At the DFT-PBE level, the (10-10) surface of wurtzite ZnO (P63mc) (14.2 Å film) shows a mean nearest-neighbour (NN) spacing of 1.958 Å, a slab thickness d between the centres of the outermost atoms of 12.32 Å and a shortest interatomic distance d$_{min}$ of 1.869 Å.
At the PBE+D3(BJ) level, a sheet of Si2AsP (Cm) (1 layer) shows a mean nearest-neighbour (NN) spacing of 2.304 Å, a height difference Δz between the highest and lowest atoms of 4.776 Å, a lattice parameter a of 3.589 Å and a b of 20.71 Å.
According to DFT-PBE, the (110) surface of zinc-blende GaSb (F-43m) (11.0 Å film) has a mean nearest-neighbour (NN) spacing of 2.678 Å, a slab thickness d between the centres of the outermost atoms of 9.314 Å and a shortest interatomic distance d$_{min}$ of 2.659 Å.
According to DFT-r2SCAN, the PbSbS$_2$Br (100) surface (C2/m) (13.7 Å film) has a mean nearest-neighbour (NN) spacing of 2.656 Å, a slab thickness d between the centres of the outermost atoms of 13.54 Å and a shortest interatomic distance d$_{min}$ of 2.364 Å.
At the DFT-PBEsol level, a thin film exposing the (11-20) face of TaNbC (about 9 Å thick, with Hf for the outermost Ta) shows a mean nearest-neighbour (NN) spacing of 2.118 Å, a height difference Δz between the highest and lowest atoms of 7.805 Å and a nearest-neighbour distance from a substitution site to the rest of the slab of 2.153 Å.
At the DFT-PBE level, the AuCuSn$_2$ (11-20) surface (P-6m2) (6.5 Å film) shows a mean nearest-neighbour (NN) spacing of 2.628 Å, a slab thickness d between the centres of the outermost atoms of 4.474 Å and a shortest interatomic distance d$_{min}$ of 2.384 Å.
At the rev-vdW-DF2 level, a free-standing 2D crystal of CdSnCl$_4$ (C2/m) (1 layer) shows a mean nearest-neighbour (NN) spacing of 2.698 Å, a height difference Δz between the highest and lowest atoms of 3.058 Å, a lattice parameter a of 3.982 Å and a b of 7.061 Å.
According to PBE+D3(BJ), a free-standing 2D crystal of TaMoSe$_4$ (Cm) (2 layers) has a mean nearest-neighbour (NN) spacing of 2.556 Å, a height difference Δz between the highest and lowest atoms of 9.616 Å and a mean layer spacing of 6.245 Å.
According to DFT-PBE, the ε-tantalum mononitride (10-10) surface (P-62m) (10.6 Å film) has a mean nearest-neighbour (NN) spacing of 2.029 Å, a slab thickness d between the centres of the outermost atoms of 9.035 Å and a shortest interatomic distance d$_{min}$ of 1.926 Å.
At the DFT-PBEsol level, the In$_5$AlN$_6$ (10-10) surface (P31m) (5.2 Å film) shows a mean nearest-neighbour (NN) spacing of 2.013 Å, a slab thickness d between the centres of the outermost atoms of 3.698 Å and a shortest interatomic distance d$_{min}$ of 1.911 Å.
At the DFT-PBEsol level, the Nb$_3$V$_2$N$_5$ (010) surface (Amm2) (7.1 Å film) shows a mean nearest-neighbour (NN) spacing of 2.075 Å, a slab thickness d between the centres of the outermost atoms of 5.581 Å and a shortest interatomic distance d$_{min}$ of 2.031 Å.
At the r2SCAN+D3(BJ) level, a sheet of ZrSnS4 (P2/m) (1 layer) shows a mean nearest-neighbour (NN) spacing of 2.556 Å, a height difference Δz between the highest and lowest atoms of 2.917 Å, a lattice parameter a of 3.657 Å and a b of 6.412 Å.
At the DFT-PBE level, the 4H hexagonal elemental silver (0001) surface (7.3 Å film) shows a mean nearest-neighbour (NN) spacing of 2.919 Å, a slab thickness d between the centres of the outermost atoms of 4.784 Å and a shortest interatomic distance d$_{min}$ of 2.919 Å.
According to DFT-PBEsol, the MnP-type palladium monosilicide (010) surface (3.5 Å film) has a mean nearest-neighbour (NN) spacing of 2.325 Å, a slab thickness d between the centres of the outermost atoms of 1.446 Å and a shortest interatomic distance d$_{min}$ of 2.325 Å.
At the DFT-r2SCAN level, the (010) surface of MgV2O6 (C2/m) (6.9 Å film) shows a mean nearest-neighbour (NN) spacing of 1.718 Å, a slab thickness d between the centres of the outermost atoms of 5.844 Å and a shortest interatomic distance d$_{min}$ of 1.632 Å.
At the DFT-PBEsol level, a thin film exposing the (110) face of ordered Sc$_{0.5}$In$_{0.5}$N (about 9 Å thick ({100} on the underlying cubic axes), with Ga for the outermost Sc) shows a mean nearest-neighbour (NN) spacing of 2.187 Å, a height difference Δz between the highest and lowest atoms of 6.974 Å and a nearest-neighbour distance from a substitution site to the rest of the slab of 2.025 Å.
At the DFT-r2SCAN level, the (11-20) surface of Al2AsSb (P3m1) (6.3 Å film) shows a mean nearest-neighbour (NN) spacing of 2.488 Å, a slab thickness d between the centres of the outermost atoms of 4.875 Å and a shortest interatomic distance d$_{min}$ of 2.408 Å.
At the DFT-PBEsol level, the (11-20) surface of WN (P63mc) (5.8 Å film) shows a mean nearest-neighbour (NN) spacing of 1.954 Å, a slab thickness d between the centres of the outermost atoms of 4.504 Å and a shortest interatomic distance d$_{min}$ of 1.913 Å.
At the DFT-PBEsol level, the OsSbSe (100) surface (P2$_1$/c) (11.7 Å film) shows a mean nearest-neighbour (NN) spacing of 2.474 Å, a slab thickness d between the centres of the outermost atoms of 9.856 Å and a shortest interatomic distance d$_{min}$ of 2.367 Å.
At the DFT-PBE level, a sheet of Ge4TeSe3 shows a mean nearest-neighbour (NN) spacing of 2.582 Å, a height difference Δz between the highest and lowest atoms of 2.873 Å, a lattice parameter a of 8.097 Å, a b of 8.682 Å, an average distance from Se to its 3 nearest neighbors of 2.619 Å and an average distance from Te to its 3 nearest neighbors of 2.839 Å.
At the DFT-PBEsol level, the (110) facet of titanium monoaluminide (TiAl) (Pmmm) (4.7 Å film) shows a mean nearest-neighbour (NN) spacing of 2.671 Å, a slab thickness d between the centres of the outermost atoms of 2.565 Å and a shortest interatomic distance d$_{min}$ of 2.612 Å.
According to DFT-PBEsol, a thin film exposing the (010) face of ordered Cs$_{0.5}$Rb$_{0.5}$ (about 13 Å thick (on the ordered crystal's own axes), with Ba for the outermost Cs) has a mean nearest-neighbour (NN) spacing of 4.690 Å, a height difference Δz between the highest and lowest atoms of 8.291 Å and a nearest-neighbour distance from a substitution site to the rest of the slab of 4.627 Å.
At the DFT-PBE level, the Cd3SSeTe(11-20) surface (P3m1) (film thickness 6.6 Å) shows a mean nearest-neighbour (NN) spacing of 2.609 Å, a slab thickness d between the centres of the outermost atoms of 5.167 Å and a shortest interatomic distance d$_{min}$ of 2.494 Å.
At the DFT-PBE level, the (110) surface of B2 CoTi (Pm-3m) (10.5 Å film) shows a mean nearest-neighbour (NN) spacing of 2.499 Å, a slab thickness d between the centres of the outermost atoms of 8.577 Å and a shortest interatomic distance d$_{min}$ of 2.379 Å.
According to DFT-PBE, the Ga$_2$S$_2$Se (100) surface (Imm2) (7.5 Å film) has a mean nearest-neighbour (NN) spacing of 2.284 Å, a slab thickness d between the centres of the outermost atoms of 7.672 Å and a shortest interatomic distance d$_{min}$ of 2.233 Å.
According to DFT-PBEsol, the ordered Zr$_{0.5}$Ti$_{0.5}$O$_2$ (010) surface (P2$_1$/m) (3.8 Å film) has a mean nearest-neighbour (NN) spacing of 1.858 Å, a slab thickness d between the centres of the outermost atoms of 2.435 Å and a shortest interatomic distance d$_{min}$ of 1.801 Å.
According to DFT-PBE, the Y$_2$Sc$_3$N$_5$ (010) surface (Immm) (7.0 Å film) has a mean nearest-neighbour (NN) spacing of 2.271 Å, a slab thickness d between the centres of the outermost atoms of 4.642 Å and a shortest interatomic distance d$_{min}$ of 2.228 Å.
At the DFT-PBEsol level, the (010) surface of TeO2 (P212121) (4.9 Å film) shows a mean nearest-neighbour (NN) spacing of 1.868 Å, a slab thickness d between the centres of the outermost atoms of 4.309 Å and a shortest interatomic distance d$_{min}$ of 1.807 Å.
According to DFT (LDA), the Tl$_3$Pb (0001) surface (P6$_3$/mmc) (8.4 Å film) has a mean nearest-neighbour (NN) spacing of 3.297 Å, a slab thickness d between the centres of the outermost atoms of 5.490 Å and a shortest interatomic distance d$_{min}$ of 3.209 Å.
According to DFT-PBE, the VMnB$_8$ (110) surface (P2/m) (9.8 Å film) (remark: doubtful) has a mean nearest-neighbour (NN) spacing of 1.777 Å, a slab thickness d between the centres of the outermost atoms of 8.215 Å and a shortest interatomic distance d$_{min}$ of 1.621 Å.
At the DFT-PBE level, the TiVCo$_2$Si$_2$ (010) surface (P2$_1$/m) (7.3 Å film) shows a mean nearest-neighbour (NN) spacing of 2.329 Å, a slab thickness d between the centres of the outermost atoms of 5.874 Å and a shortest interatomic distance d$_{min}$ of 2.240 Å.
At the DFT-PBEsol level, the (110) surface of Mn2V2O7 (C2/m) (10.0 Å film) shows a mean nearest-neighbour (NN) spacing of 1.782 Å, a slab thickness d between the centres of the outermost atoms of 9.239 Å and a shortest interatomic distance d$_{min}$ of 1.712 Å.